Simulation summary

According to HSE06, BaCa5Ga2O2 (I4/mmm) (remark: doubtful: the cell and its end members may not have kept one structure) has an enthalpy of mixing ΔH$_{mix}$ from the Pm$\bar{3}$m end members Ca$_{3}$GaO and Ba$_{3}$GaO of 27.38 meV per atom.
At the AM05 level, ordered Ba$_{2.5}$Ca$_{0.5}$GaO (No. 139) (remark: doubtful: the cell and its end members may not have kept one structure) shows an enthalpy of mixing ΔH$_{mix}$ from the Pm$\bar{3}$m end members Ca$_{3}$GaO and Ba$_{3}$GaO of 17.44 meV per atom.